Computed values

| Compound | Case | Method | Remark | Result |
|---|---|---|---|---|
| two-atom system of uncharged Al and Ni in free space | lowest electronic state found, head-on collision, by centre-of-mass energy | scalar-relativistic r2SCAN | not checked against measurements | distance of closest approach at 1000 eV 0.4467 Å; distance of closest approach at 3000 eV 0.2959 Å |
| clean AlN(10-10) | band of the N-H stretch of NH bonded to three Al (one mode per cell) at the reacting site after the step N2H4(g) → N2H3* + H* (at two bonded surface atoms (bare Al and bare N)), 1.2 nm² cell | PBEsol | not checked against measurements; the product may have lower forms | infrared band strength per cell for out-of-plane polarisation 2.0 km/mol |
| near-interface Ge vacancy in a pseudomorphic Si₀.₇₅Ge₀.₂₅/Si(001) heterostructure | 7.6 Å into the Si0.75Ge0.25 from interface 1, at a site bonded to 2 Ge + 2 Si | HISS | one site in one model; shallow levels aren't counted; a nearby site is lower; a lower state of another sort isn't counted | preferred charge state in the p-type limit (Fermi level at the Si₀.₇₅Ge₀.₂₅ VBM) 1 e; thermodynamically stable charge state at E_F = E_CBM in Si₀.₇₅Ge₀.₂₅ -2 e |
| amorphous InGaZnO_x (In/Ga/Zn molar ratio 1/2/1) | O atom (bonded to 1 In and 2 Ga; 3.70 Å from the defect) at an O vacancy holding one H (charge +1; as H on metal; the missing O was bonded to 3 Ga; nearest metals Ga at 1.7 Å, Ga at 2.7 Å, Zn at 3.2 Å, Ga at 3.3 Å and Zn at 3.5 Å) | LAK on r2SCAN geometries | such values missed their lab check; a learned potential made the glass | nuclear quadrupole coupling constant C_Q of ¹⁷O 5.44 MHz |